First-principles data

tetragonal strontium disulfide (I4/mcm) was studied in r2SCAN, where its bulk over shear modulus equals 1.68, its longitudinal sound speed equals 5.20 km/s, its transverse sound speed equals 2.99 km/s, its mean sound speed equals 3.32 km/s, its Debye temperature equals 343 K and its minimum lattice thermal conductivity equals 0.75 W/(m K).
Within r2SCAN, tetragonal Hf2Ti4In2N (I4/mmm) (remark: metallic, and in good metals electrons carry most of the heat) is found to have a bulk over shear modulus of 2.13, a longitudinal sound speed of 4.88 km/s, a transverse sound speed of 2.62 km/s, a mean sound speed of 2.92 km/s, a Debye temperature of 336 K and a minimum lattice thermal conductivity of 0.84 W/(m K).
tetragonal Ba6Cu3N5 (P4_2mc) was studied in r2SCAN, where its bulk over shear modulus equals 2.85, its longitudinal sound speed equals 3.75 km/s, its transverse sound speed equals 1.83 km/s, its mean sound speed equals 2.06 km/s, its Debye temperature equals 217 K and its minimum lattice thermal conductivity equals 0.52 W/(m K).
Within r2SCAN, orthorhombic Rb2O2H2SeCl4 (Cmc2_1) is found to have a bulk over shear modulus of 1.87, a longitudinal sound speed of 3.00 km/s, a transverse sound speed of 1.68 km/s, a mean sound speed of 1.87 km/s, a Debye temperature of 199 K and a minimum lattice thermal conductivity of 0.45 W/(m K).